Simulation summary

gaseous COS, name: carbonyl sulfide by G0W0@ωB97X-D3(BJ)//ωB97X-D3(BJ) (remark: not checked against measurements) => binding energy of occupied level 5 (counted from the highest, with levels of like energy grouped) 25.3 eV, binding energy of occupied level 6 (counted from the highest, with levels of like energy grouped) 35.0 eV